{"formula": "Hf2BC", "sg": "Amm2", "xc": "r²SCAN+SOC", "formation energy [eV atom⁻¹]": -0.54}
{"formula": "TiMoPtAl5", "sg": "Pmm2", "xc": "PBEsol", "formation energy [eV atom⁻¹]": -0.49}